Crystal, Space group, Case, Method, Remark, Result
rhombohedral Ca3CoRhO6, "R-3c, No. 167", "Sb_Rh, 1 in every 4 substituted", HSE06 hybrid DFT, -, net spin magnetization integrated over the cell 14 μB; highest spin moment of any atom 3.011 μB
orthorhombic SeS, "P2_12_12_1, No. 19", "As_S (site 2 of 2), 1 in every 16 substituted", TM, -, net spin magnetization integrated over the cell 0.999 μB; highest spin moment of any atom 0.255 μB
cubic Cr2Rh, "Fd-3m, No. 227", "Ni_Cr, 1 in every 16 substituted", BLYP, doubtful: it includes the strain energy of another functional's geometry, substitutional energy 0.37 eV
Heusler NbCo2Al, -, -, r2SCAN meta-GGA, "doubtful: the average over energy may be far from the value at the Fermi level itself, and can even change the other way", spin polarization ratio near the Fermi energy 91.32 %
triclinic Ba4PI5, "P-1, No. 2", "Se_I (site 3 of 3), 1 in every 15 substituted", DFT (PBEsol), -, net spin magnetization integrated over the cell 1 μB; highest spin moment of any atom 0.441 μB
PdZnIn4, P4/mmm, -, r2SCAN meta-GGA, -, atomic volume 22.4 Å³/atom
tetragonal Ta3MnRu2, "P4/mmm, No. 123", -, r2SCAN meta-GGA, -, atomic volume 15.2 Å³/atom
tetragonal KMnCl3, "I4/mcm, No. 140", "Br_Cl (2-fold site), 1 in every 24 substituted", SevenNet-0 (machine-learned potential), -, substitutional energy 0.43 eV
rhombohedral Ti2PdN, "R-3m, No. 166", "(11-20) face, 7.3 Å thick", r2SCAN+D3(BJ), -, surface energy γ 2.64 J/m^2
orthorhombic ordered Sc2P0.5As0.5Bi, "Imma, No. 74", -, r2SCAN meta-GGA, -, atomic volume 23.3 Å³/atom
monoclinic Mn2CrCo6Ge3, "C2/m, No. 12", -, PBEsol+DMFT, -, largest lasting magnetic moment of any d shell in the paramagnetic regime 3.382 μB; largest instantaneous d-shell magnetic moment 3.565 μB
antiferrodistortive SrTiO3, -, "Lu_Ti, 1 in every 8 substituted", r2SCAN meta-GGA, -, cell parameter a 5.575 Å; lattice constant c 7.954 Å; average bond length at the dopant site (6 nearest neighbors) 2.126 Å; ΔV_atom/V_atom 3.224 %